DFT results

Q: What does rVV10 give for C6H2Br2N2O [P212121] (at 3 GPa) (remark: doubtful)?
A: The directionally averaged hole effective mass (harmonic mean) is 5.184 m_e.

Q: What does r²SCAN+D3(BJ) give for C$_3$Se$_2$ [Cmce]?
A: The directionally averaged hole effective mass (harmonic mean) is 0.619 m_e.